Relaxed structures from a DFT study of MoO adsorbed on Si-terminated Mo3Si(110) precovered with 11.8 O per nm²

They can include metastable forms and reference structures, such as a clean host or a free molecule. Learned potentials proposed many of the starting structures, and made any amorphous part.

A slab (Mo49O17Si24), relaxed in rev-vdW-DF2 with the first 32 atoms held:
90
Lattice="11.9807 0 0 -3.9936 11.2955 0 0 0 22.5" pbc="T T F"
Si 5.99 0 6
Si 9.984 1.412 6
Si 1.997 2.824 6
Si 5.99 4.236 6
Si -1.997 5.648 6
Si 1.997 7.06 6
Si 5.99 8.472 6
Si -1.997 9.884 6
Mo 0.499 0.706 6.865
Mo 3.494 0.706 6.865
Mo -0.499 3.53 6.865
Mo 8.486 3.53 6.865
Mo 4.493 6.354 6.865
Mo 7.488 6.354 6.865
Mo 0.499 9.178 6.865
Mo 3.494 9.178 6.865
Mo 7.987 0.706 7.729
Mo 5.99 2.118 7.729
Mo 3.994 3.53 7.729
Mo 1.997 4.942 7.729
Mo 0 6.354 7.729
Mo -1.997 7.766 7.729
Mo 7.987 9.178 7.729
Mo 5.99 10.589 7.729
Mo 1.498 2.118 8.594
Mo 10.483 2.118 8.594
Mo 6.489 4.942 8.594
Mo 9.485 4.942 8.594
Mo 2.496 7.766 8.594
Mo 5.491 7.766 8.594
Mo -1.498 10.589 8.594
Mo 1.498 10.589 8.594
Si 3.966 1.432 9.447
Si 0.036 4.242 9.412
Si 0.032 0.027 9.492
Si 7.946 2.841 9.483
Si 3.981 5.67 9.46
Si 7.987 7.051 9.491
Si 0.022 8.437 9.468
Si 3.975 9.898 9.498
Mo 6.477 0.741 10.3
Mo 9.418 0.684 10.345
Mo 5.453 3.518 10.319
Mo 2.518 3.559 10.304
Mo 1.482 6.325 10.341
Mo -1.494 6.392 10.291
Mo -2.528 9.134 10.366
Mo 6.523 9.259 10.354
Mo 9.999 3.568 11.005
Mo 0.028 10.55 11.025
Mo 6.008 6.297 11.122
Mo 0 2.138 11.182
Mo 4.07 7.778 11.162
Mo 2.071 0.641 11.329
Mo 2.042 9.166 11.339
Mo 7.966 4.906 11.368
Mo 0.41 4.907 11.992
Mo 7.449 2.039 12.089
Mo 4.542 2.063 12.052
Mo 3.524 4.965 12.115
Mo -0.569 7.715 12.077
Mo 8.533 7.692 12.143
Mo 7.525 10.736 12.102
Mo 4.542 10.695 12.192
Si 1.89 2.956 12.73
Si 6.195 8.572 12.821
O 11.379 1.338 13.115
Si 2.498 7.083 13.1
O 1.189 8.064 13.12
O -2.616 10.96 13.121
O 2.799 1.692 13.207
Si 9.983 2.24 13.199
O 7.3 3.829 13.162
O 8.782 5.882 13.171
Si -1.243 10.028 13.25
O 2.688 10.145 13.177
Si 5.93 4.715 13.349
Si 10.106 4.888 13.252
Si 1.278 11.031 13.256
O 4.621 3.68 13.424
O 8.722 1.191 13.53
O 5.838 1.285 13.501
O -0.587 5.936 13.492
O 6.053 10.107 13.549
O 1.9 4.359 13.594
O -1.853 8.504 13.563
Mo 4.91 6.833 13.778
O 10.074 3.552 14.266
O 0.014 10.534 14.257
O 3.216 7.128 14.615

A slab (Mo49O17Si24), relaxed in rev-vdW-DF2 with the first 32 atoms held:
90
Lattice="11.9807 0 0 -3.9936 11.2955 0 0 0 22.5" pbc="T T F"
Si 5.99 0 6
Si 9.984 1.412 6
Si 1.997 2.824 6
Si 5.99 4.236 6
Si -1.997 5.648 6
Si 1.997 7.06 6
Si 5.99 8.472 6
Si -1.997 9.884 6
Mo 0.499 0.706 6.865
Mo 3.494 0.706 6.865
Mo -0.499 3.53 6.865
Mo 8.486 3.53 6.865
Mo 4.493 6.354 6.865
Mo 7.488 6.354 6.865
Mo 0.499 9.178 6.865
Mo 3.494 9.178 6.865
Mo 7.987 0.706 7.729
Mo 5.99 2.118 7.729
Mo 3.994 3.53 7.729
Mo 1.997 4.942 7.729
Mo 0 6.354 7.729
Mo -1.997 7.766 7.729
Mo 7.987 9.178 7.729
Mo 5.99 10.589 7.729
Mo 1.498 2.118 8.594
Mo 10.483 2.118 8.594
Mo 6.489 4.942 8.594
Mo 9.485 4.942 8.594
Mo 2.496 7.766 8.594
Mo 5.491 7.766 8.594
Mo -1.498 10.589 8.594
Mo 1.498 10.589 8.594
Si 3.966 1.432 9.447
Si 0.036 4.242 9.413
Si 0.032 0.027 9.493
Si 7.945 2.841 9.483
Si 3.981 5.67 9.46
Si 7.987 7.051 9.491
Si 0.022 8.437 9.469
Si 3.975 9.898 9.498
Mo 6.477 0.741 10.3
Mo 9.418 0.684 10.345
Mo 5.452 3.518 10.319
Mo 2.518 3.558 10.305
Mo 1.482 6.325 10.341
Mo -1.494 6.392 10.291
Mo -2.528 9.134 10.366
Mo 6.523 9.259 10.354
Mo 9.998 3.568 11.005
Mo 0.028 10.549 11.025
Mo 6.008 6.296 11.123
Mo 0 2.138 11.182
Mo 4.07 7.777 11.162
Mo 2.072 0.641 11.329
Mo 2.042 9.165 11.339
Mo 7.965 4.906 11.368
Mo 0.41 4.907 11.992
Mo 7.449 2.04 12.089
Mo 4.542 2.062 12.052
Mo 3.524 4.965 12.116
Mo -0.569 7.715 12.078
Mo 8.534 7.692 12.143
Mo 7.525 10.736 12.103
Mo 4.542 10.696 12.193
Si 1.89 2.955 12.731
Si 6.195 8.571 12.821
O 11.378 1.338 13.115
Si 2.497 7.082 13.1
O 1.189 8.065 13.121
O -2.616 10.96 13.121
O 2.8 1.692 13.207
Si 9.982 2.24 13.199
O 7.3 3.829 13.162
O 8.783 5.882 13.171
Si -1.243 10.028 13.25
O 2.688 10.145 13.177
Si 5.93 4.715 13.349
Si 10.106 4.887 13.252
Si 1.278 11.031 13.256
O 4.622 3.68 13.422
O 8.722 1.191 13.53
O 5.838 1.285 13.501
O -0.587 5.936 13.492
O 6.053 10.107 13.549
O 1.901 4.358 13.595
O -1.853 8.504 13.563
Mo 4.91 6.833 13.78
O 10.074 3.552 14.267
O 0.014 10.533 14.257
O 3.215 7.129 14.616

A slab (Mo49O17Si24), relaxed in rev-vdW-DF2 with the first 32 atoms held:
90
Lattice="11.9807 0 0 -3.9936 11.2955 0 0 0 22.5" pbc="T T F"
Si 5.99 0 6
Si 9.984 1.412 6
Si 1.997 2.824 6
Si 5.99 4.236 6
Si -1.997 5.648 6
Si 1.997 7.06 6
Si 5.99 8.472 6
Si -1.997 9.884 6
Mo 0.499 0.706 6.865
Mo 3.494 0.706 6.865
Mo -0.499 3.53 6.865
Mo 8.486 3.53 6.865
Mo 4.493 6.354 6.865
Mo 7.488 6.354 6.865
Mo 0.499 9.178 6.865
Mo 3.494 9.178 6.865
Mo 7.987 0.706 7.729
Mo 5.99 2.118 7.729
Mo 3.994 3.53 7.729
Mo 1.997 4.942 7.729
Mo 0 6.354 7.729
Mo -1.997 7.766 7.729
Mo 7.987 9.178 7.729
Mo 5.99 10.589 7.729
Mo 1.498 2.118 8.594
Mo 10.483 2.118 8.594
Mo 6.489 4.942 8.594
Mo 9.485 4.942 8.594
Mo 2.496 7.766 8.594
Mo 5.491 7.766 8.594
Mo -1.498 10.589 8.594
Mo 1.498 10.589 8.594
Si 3.983 1.444 9.441
Si 0.033 4.238 9.436
Si 0.033 0.019 9.499
Si 7.955 2.841 9.492
Si 3.993 5.661 9.453
Si 7.996 7.048 9.501
Si 0.025 8.436 9.454
Si 3.982 9.89 9.48
Mo 6.498 0.749 10.31
Mo 5.465 3.534 10.324
Mo 2.513 3.552 10.301
Mo 1.482 6.324 10.349
Mo -1.49 6.377 10.279
Mo -2.514 9.12 10.35
Mo 9.441 0.671 10.356
Mo 6.534 9.246 10.365
Mo 9.989 3.57 11.023
Mo 0.028 10.57 11.008
Mo 3.979 7.751 11.11
Mo -0.012 2.137 11.211
Mo 6.011 6.391 11.187
Mo 2.069 0.661 11.265
Mo 2.01 9.158 11.326
Mo 7.981 4.951 11.386
Mo 0.426 4.944 12.033
Mo -0.591 7.737 12.047
Mo 4.545 2.077 12.05
Mo 7.464 2.054 12.107
Mo 3.551 4.934 12.092
Mo 4.445 10.635 12.122
Mo 7.576 10.675 12.119
Mo 8.554 7.838 12.199
Si 1.874 2.939 12.738
Si 6.013 8.613 12.822
Si 2.274 6.999 13.001
O 1.131 8.179 13.096
O 2.679 10.175 13.142
O -2.572 10.998 13.067
O 11.371 1.29 13.164
O 2.825 1.709 13.21
Si 9.983 2.202 13.213
O 7.3 3.862 13.171
O 8.752 5.925 13.192
Si -1.196 10.082 13.234
Si 1.273 11.074 13.245
Si 10.069 4.91 13.265
O 4.647 3.692 13.42
Si 5.933 4.757 13.353
O 8.732 1.132 13.534
O 5.859 1.313 13.503
O -0.622 5.951 13.516
O -1.793 8.551 13.543
O 1.93 4.338 13.602
O 7.478 9.046 13.57
Mo 4.69 6.82 13.735
O 10.048 3.546 14.251
O 0.032 10.583 14.271
O 2.982 7.047 14.532

A slab (Mo49O17Si24), relaxed in rev-vdW-DF2 with the first 32 atoms held:
90
Lattice="11.9807 0 0 -3.9936 11.2955 0 0 0 22.5" pbc="T T F"
Si 5.99 0 6
Si 9.984 1.412 6
Si 1.997 2.824 6
Si 5.99 4.236 6
Si -1.997 5.648 6
Si 1.997 7.06 6
Si 5.99 8.472 6
Si -1.997 9.884 6
Mo 0.499 0.706 6.865
Mo 3.494 0.706 6.865
Mo -0.499 3.53 6.865
Mo 8.486 3.53 6.865
Mo 4.493 6.354 6.865
Mo 7.488 6.354 6.865
Mo 0.499 9.178 6.865
Mo 3.494 9.178 6.865
Mo 7.987 0.706 7.729
Mo 5.99 2.118 7.729
Mo 3.994 3.53 7.729
Mo 1.997 4.942 7.729
Mo 0 6.354 7.729
Mo -1.997 7.766 7.729
Mo 7.987 9.178 7.729
Mo 5.99 10.589 7.729
Mo 1.498 2.118 8.594
Mo 10.483 2.118 8.594
Mo 6.489 4.942 8.594
Mo 9.485 4.942 8.594
Mo 2.496 7.766 8.594
Mo 5.491 7.766 8.594
Mo -1.498 10.589 8.594
Mo 1.498 10.589 8.594
Si 0.036 4.24 9.449
Si 4.039 5.65 9.448
Si -0.008 8.435 9.432
Si 0.031 0.02 9.479
Si 3.977 1.438 9.454
Si 7.919 2.841 9.485
Si 7.947 7.015 9.531
Si 4.012 9.895 9.461
Mo 6.489 0.712 10.319
Mo 9.442 0.685 10.311
Mo 2.529 3.577 10.323
Mo 1.472 6.318 10.272
Mo -1.48 6.396 10.319
Mo -2.53 9.124 10.329
Mo 5.444 3.488 10.44
Mo 6.528 9.233 10.363
Mo 9.991 3.558 11.012
Mo -0.025 10.514 11.009
Mo 4.023 7.81 11.099
Mo 1.998 9.207 11.118
Mo 0.011 2.139 11.191
Mo 2.062 0.608 11.334
Mo 7.972 4.877 11.379
Mo 5.95 6.416 11.42
Mo 7.515 1.988 12.086
Mo 0.484 4.994 12.062
Mo 3.36 5.119 12.06
Mo 8.536 7.709 12.095
Mo 7.52 10.712 12.062
Mo 4.546 1.91 12.191
Mo -0.533 7.618 12.154
Mo 4.584 10.758 12.184
Si 1.94 2.962 12.72
Si 1.96 7.144 12.671
O 11.421 1.341 13.119
Si 5.716 4.014 13.075
O 8.723 5.847 13.123
O 6.746 7.438 13.148
O -2.663 10.892 13.107
O 2.723 1.599 13.177
Si 10.031 2.236 13.219
O 7.326 3.805 13.215
O 5.11 5.538 13.186
Si -1.293 9.958 13.206
Si 10.047 4.857 13.262
Si 5.538 8.566 13.276
Si 1.444 10.627 13.285
O 5.967 0.914 13.386
O 8.796 1.143 13.52
O -1.917 8.435 13.516
O 2.028 4.339 13.618
O -0.686 5.91 13.568
O 6.217 10.061 13.55
O 4.764 3.018 13.903
Mo 3.148 8.781 13.919
O -0.012 10.393 14.181
O 10.052 3.532 14.289
O 2.87 8.508 15.571

A slab (Mo49O17Si24), relaxed in rev-vdW-DF2 with the first 32 atoms held:
90
Lattice="11.9807 0 0 -3.9936 11.2955 0 0 0 22.5" pbc="T T F"
Si 5.99 0 6
Si 9.984 1.412 6
Si 1.997 2.824 6
Si 5.99 4.236 6
Si -1.997 5.648 6
Si 1.997 7.06 6
Si 5.99 8.472 6
Si -1.997 9.884 6
Mo 0.499 0.706 6.865
Mo 3.494 0.706 6.865
Mo -0.499 3.53 6.865
Mo 8.486 3.53 6.865
Mo 4.493 6.354 6.865
Mo 7.488 6.354 6.865
Mo 0.499 9.178 6.865
Mo 3.494 9.178 6.865
Mo 7.987 0.706 7.729
Mo 5.99 2.118 7.729
Mo 3.994 3.53 7.729
Mo 1.997 4.942 7.729
Mo 0 6.354 7.729
Mo -1.997 7.766 7.729
Mo 7.987 9.178 7.729
Mo 5.99 10.589 7.729
Mo 1.498 2.118 8.594
Mo 10.483 2.118 8.594
Mo 6.489 4.942 8.594
Mo 9.485 4.942 8.594
Mo 2.496 7.766 8.594
Mo 5.491 7.766 8.594
Mo -1.498 10.589 8.594
Mo 1.498 10.589 8.594
Si 7.982 2.812 9.434
Si -0.006 4.261 9.443
Si 3.958 5.592 9.42
Si 7.978 7.056 9.39
Si 3.949 9.924 9.438
Si 3.967 1.367 9.501
Si 0.051 8.523 9.495
Si -3.973 11.238 9.453
Mo 9.451 0.653 10.305
Mo 5.455 3.485 10.327
Mo 1.457 6.308 10.349
Mo -1.477 6.397 10.325
Mo 6.51 0.793 10.435
Mo 2.504 3.568 10.356
Mo 6.515 9.148 10.352
Mo -2.455 9.159 10.361
Mo -0.035 2.109 11.016
Mo 8.003 4.959 11.042
Mo 3.991 7.737 10.954
Mo 5.929 6.258 11.107
Mo 9.96 3.571 11.212
Mo 1.934 0.693 11.357
Mo 2.101 9.195 11.361
Mo 0.009 10.613 11.443
Mo 8.341 7.661 11.969
Mo 4.709 10.441 12.018
Mo 7.388 10.677 11.984
Mo 4.28 2.19 12.089
Mo 0.373 4.831 12.065
Mo 3.563 5.027 12.081
Mo -0.285 7.691 12.056
Mo 7.594 2.34 12.165
Si 5.992 4.238 12.829
Si 9.91 5.563 12.997
Si 6.257 0.388 13.064
O 2.464 1.822 13.13
O 9.397 2.671 13.139
Si 5.635 8.014 13.052
O 1.543 8.094 13.123
Si -2.246 9.481 13.068
O 2.919 10.187 13.149
O 4.623 0.397 13.207
O -0.608 9.479 13.17
O -2.864 10.986 13.191
Si 10.626 1.573 13.266
Si 3.066 7.443 13.32
Si 0.993 2.55 13.354
O 10.031 0.039 13.508
O 4.544 3.686 13.524
O -0.602 6.229 13.485
Mo 7.389 6.092 13.584
O 1.111 4.126 13.739
O 2.99 5.881 13.754
O 7.083 1.496 13.929
O 8.928 8.317 13.88
O 4.339 8.103 14.186
O -0.173 1.913 14.375
O 9.004 5.354 14.375

A slab (Mo48O16Si24), relaxed in rev-vdW-DF2 with the first 32 atoms held:
88
Lattice="11.9807 0 0 -3.9936 11.2955 0 0 0 22.5" pbc="T T F"
Si 5.99 0 6
Si 9.984 1.412 6
Si 1.997 2.824 6
Si 5.99 4.236 6
Si -1.997 5.648 6
Si 1.997 7.06 6
Si 5.99 8.472 6
Si -1.997 9.884 6
Mo 0.499 0.706 6.865
Mo 3.494 0.706 6.865
Mo -0.499 3.53 6.865
Mo 8.486 3.53 6.865
Mo 4.493 6.354 6.865
Mo 7.488 6.354 6.865
Mo 0.499 9.178 6.865
Mo 3.494 9.178 6.865
Mo 7.987 0.706 7.729
Mo 5.99 2.118 7.729
Mo 3.994 3.53 7.729
Mo 1.997 4.942 7.729
Mo 0 6.354 7.729
Mo -1.997 7.766 7.729
Mo 7.987 9.178 7.729
Mo 5.99 10.589 7.729
Mo 1.498 2.118 8.594
Mo 10.483 2.118 8.594
Mo 6.489 4.942 8.594
Mo 9.485 4.942 8.594
Mo 2.496 7.766 8.594
Mo 5.491 7.766 8.594
Mo -1.498 10.589 8.594
Mo 1.498 10.589 8.594
Si 0.034 4.228 9.411
Si 0.03 0.016 9.496
Si 3.96 1.441 9.473
Si 7.947 2.82 9.482
Si 3.982 5.647 9.452
Si 7.977 7.06 9.481
Si 0.012 8.44 9.471
Si 3.998 9.895 9.473
Mo 9.415 0.662 10.346
Mo 6.471 0.771 10.334
Mo 2.523 3.582 10.337
Mo 1.448 6.323 10.329
Mo -1.452 6.396 10.332
Mo 6.523 9.238 10.314
Mo 5.454 3.519 10.35
Mo -2.518 9.121 10.364
Mo 10.001 3.525 10.996
Mo 0.009 10.539 11.022
Mo 4.04 7.728 11.119
Mo -0.006 2.083 11.211
Mo 8.062 4.964 11.161
Mo 5.983 6.297 11.2
Mo 2.058 9.243 11.15
Mo 2.033 0.608 11.354
Mo 0.375 4.872 12.002
Mo 4.514 2.049 12.103
Mo 8.551 7.643 12.107
Mo 7.484 10.642 12.121
Mo 7.438 2.053 12.176
Mo 3.45 4.997 12.175
Mo -0.482 7.653 12.208
Mo 4.513 10.61 12.159
Si 1.869 2.933 12.747
Si 2.198 7.122 12.717
Si 6.122 8.383 12.72
Si 5.989 4.333 12.852
O 11.35 1.246 13.127
O 8.692 5.788 13.12
O 2.62 10.008 13.145
O -2.64 10.898 13.135
O 2.776 1.661 13.226
Si 9.946 2.127 13.207
Si 9.993 4.772 13.254
Si -1.286 9.945 13.266
Si 1.245 10.93 13.254
O 8.707 1.055 13.531
O 5.77 1.191 13.525
O 4.55 3.813 13.511
O -0.689 5.778 13.509
O 7.212 3.56 13.579
O 1.875 4.339 13.608
O -1.901 8.429 13.588
O 5.952 9.832 13.562
O 1.027 7.662 13.685
O 10.013 3.436 14.261
O -0.026 10.456 14.253
